Computed values

Calculations on trigonal O6Ru2Sr (space group P-31m) ((0001) in-plane biaxial strain of -1.5%) with r²SCAN yield a softest optical mode frequency at q = 0 (negative if unstable) of 105.8 cm-1.